DFT results

1. the gas-phase dissociation InCl2Br⁻ → InCl2⁻ + Br: ωB97M-V//ωB97X-D3(BJ) (remark: not checked against measurements) dissociation energy at 0 K 2.25 eV